We ran DFT-PBEsol on the (11-20) surface of CsRbH2 (R-3m) (10.7 Å film) and found that its γ$_{surf}$ is 0.24 J/m². We ran DFT-PBE on a CoCu$_{2}$(001) slab (I4/mmm) (16.8 Å thin film) and found that its γ$_{surf}$ is 1.48 J/m². When the (11-20) surface of SrBi2O6 (P-31m) (11.1 Å film) is calculated with DFT-r2SCAN, the γ$_{surf}$ is 1.07 J/m². When Si3N4 (phase not stated) is measured, the mean surface energy is 1.8 J/m² (clean powder surface). When a β-Si$_{3}$N$_{4}$(0001) slab (P6$_{3}$/m) (7.3 Å thin film) is calculated with PW91 (remark: doubtful: it includes the strain energy of another functional's geometry), the γ$_{surf}$ is 2.73 J/m². We ran DFT-PBE on a half-Heusler LiInSn(110) slab (11.8 Å thin film) (remark: doubtful: it includes the strain energy of another functional's geometry) and found that its γ$_{surf}$ is 0.51 J/m². We ran DFT-PBEsol on a NbN(110) slab (I4$_{1}$md) (5.1 Å thin film) and found that its γ$_{surf}$ is 3.10 J/m². We ran DFT-PBE on an Y$_{2}$Sc$_{3}$AlN$_{6}$(010) slab (C2/m) (9.7 Å thin film) and found that its γ$_{surf}$ is 2.08 J/m². When the (100) surface of MgPb (Pmma) (8.0 Å film) is calculated with DFT (LDA) (remark: doubtful: it includes the strain energy of another functional's geometry), the γ$_{surf}$ is 0.58 J/m².